r²SCAN gives a freestanding sheet of TiMoSe$_{2}$Te$_{2}$ a near-Fermi-level density of states (DOS, window half-width ≈ 0.2 eV) of 0.465 states/eV per atom. PBE+D3 gives ordered Mg$_{0.5}$Hg$_{0.5}$S (space group R3m) (uniaxial [11$\bar{2}$0] strain of -1.6%) a lowest zone-center optical phonon frequency (negative if imaginary) of 47.46 cm^-1. LAK gives W$_{4}$Mo$_{3}$ (space group Fmmm) ((001) biaxial strain, ε$_{∥}$ = +1%, ε$_{⊥}$ = 0) a near-Fermi-level density of states (DOS, window half-width ≈ 0.2 eV) of 0.437 states/eV per atom, a strain energy E$_{s}$ of 5.830 meV per atom and an average of the two in-plane principal stresses (tension taken as positive) of 6.096 GPa. GGA-PBE gives TiSiC$_{2}$ (space group P6$_{3}$mc) (uniaxial [0001] strain of +1.5%) (remark: doubtful) an ε$_{s}$ of 20.